First-principles data

formula, space group, case, method, result
Ba3Ti2O7, Fmm2, -1% biaxial strain in the (001) plane, DFT-PBEsol, strain-induced change in total energy 2.805 meV/atom; average of the two in-plane principal stresses (tension taken as positive) -2.970 GPa
cobalt nickel silicide (CoNiSi4), "P4/mmm, tetragonal", under uniaxial strain of -1% in the [001] direction, PET-OMat-S (machine-learned potential), strain-induced change in total energy 0.347 meV/atom; uniaxial normal stress (compression negative) -0.891 GPa
rock salt BaSe, "Fm-3m, cubic", under uniaxial strain of +3.6% in the [111] direction, PET-OMat-S (machine-learned potential), strain-induced change in total energy 6.213 meV/atom; uniaxial normal stress (compression negative) 1.547 GPa
calcium silver arsenide (CaAgAs), "P-62m, hexagonal", -0.8% biaxial strain parallel to (0001), PBE+D3(BJ), strain-induced change in total energy 1.103 meV/atom; average of the two in-plane principal stresses (tension taken as positive) -1.076 GPa
sodium lithium carbide (NaLiC2), "Imm2, orthorhombic", "+3% biaxial strain parallel to (010), zero out-of-plane strain", PET-OMAD-S (machine-learned potential), strain-induced change in total energy 4.771 meV/atom; average of the two in-plane principal stresses (tension taken as positive) 1.579 GPa
TiTaW2 intermetallic, "P-3m1, trigonal", under uniaxial strain of +2% in the [11-20] direction, EAM (force field), strain-induced change in total energy 5.580 meV/atom; uniaxial normal stress (compression negative) 5.378 GPa
barium strontium ruthenium oxide (BaSrRuO4), "I4mm, tetragonal", "-4.5% biaxial strain parallel to (001), zero out-of-plane strain", SevenNet-0 (machine-learned potential), strain-induced change in total energy 50.00 meV/atom; average of the two in-plane principal stresses (tension taken as positive) -14.25 GPa
Mo2W2Se7Te, "Pm, monoclinic", "+2% biaxial strain parallel to (001), zero out-of-plane strain", PET-OMAD-S+D3(BJ) (machine-learned potential), strain-induced change in total energy 11.24 meV/atom; average of the two in-plane principal stresses (tension taken as positive) 4.452 GPa